{"compound": "Al2CO", "space_group": "P-4m2", "method": "PET-OMat-S (machine-learned potential)", "volume per atom [Å³/atom]": 11.3}
{"compound": "RbLi2SeCl", "space_group": "I4mm", "method": "HSE06", "calculated direct band gap [eV]": 3.948}
{"compound": "Cd3Mg2STe4", "space_group": "R3m", "method": "PBEsol", "mh* (harmonic average over directions) [m_e]": 0.234, "Voigt–Reuss–Hill shear modulus [GPa]": 13.30, "aggregate Young's modulus Y (VRH) [GPa]": 36.04, "elastic stiffness c11 [GPa]": 62.44, "elastic stiffness c12 [GPa]": 31.74}
{"compound": "FrNaCuPo2", "space_group": "I-4m2", "method": "PBEsol", "density of states within about 0.2 eV of the Fermi energy [states/eV per atom]": 0.614}
{"compound": "PbB2GeO6", "space_group": "R-3", "method": "HSE06", "mass density [g/cm³]": 5.962, "average nearest-neighbor distance ⟨dNN⟩ [Å]": 1.545, "a-axis length [Å]": 4.790, "lattice parameter c [Å]": 16.71, "average distance from the Pb site to its 6 nearest neighbors [Å]": 2.581}
{"compound": "BaRuSb", "space_group": "P4/nmm", "method": "r2SCAN", "remark": "without LO-TO splitting", "highest phonon wavenumber at q = 0 (without LO–TO splitting) [cm⁻¹]": 211}
{"compound": "YNi4In", "space_group": "F-43m", "method": "GAM", "volume per atom [Å³/atom]": 15.0}
{"compound": "V3Te", "space_group": "Pm-3n", "method": "r2SCAN", "volume per atom [Å³/atom]": 14.6}
{"compound": "Ir2B", "space_group": "Pnnm", "method": "RPA@r2SCAN", "remark": "doubtful: it includes the strain energy of another functional's geometry", "E_form [eV atom⁻¹]": 0.00}
{"compound": "YAuSTe", "space_group": "R-3m", "method": "HISS", "calculated direct band gap [eV]": 0.818}
{"compound": "MgAu2ZnIn", "space_group": "P3m1", "method": "r2SCAN", "E_form [eV atom⁻¹]": -0.38}
{"compound": "VTe4", "space_group": "P4/mcc", "method": "PBEsol", "Voigt–Reuss–Hill shear modulus [GPa]": 16.13, "aggregate Young's modulus Y (VRH) [GPa]": 42.43, "elastic stiffness c11 [GPa]": 86.80, "elastic stiffness c12 [GPa]": 16.84, "elastic stiffness c13 [GPa]": 22.07, "elastic stiffness c33 [GPa]": 54.23}
{"compound": "CdGe2I6", "space_group": "C2/m", "method": "r2SCAN+rVV10", "E_form [eV atom⁻¹]": -0.71}
{"compound": "AlIn2GaPSb3", "space_group": "Pm", "method": "r2SCAN", "average distance d_avg from In to the 4 nearest atoms [Å]": 2.744, "average distance d_avg from Al to the 4 nearest atoms [Å]": 2.633}
{"compound": "La6BiSe12", "space_group": "R-3", "method": "MACE-MPA-0 (machine-learned potential)", "E_form [eV atom⁻¹]": -1.61}
{"compound": "ZnTe (zinc telluride)", "space_group": "P4_2/mnm", "method": "B3PW91", "calculated VBM–CBM gap [eV]": 2.58, "lab value": "ZnTe (cubic, F-43m): band gap = 2.26 eV (300 K)"}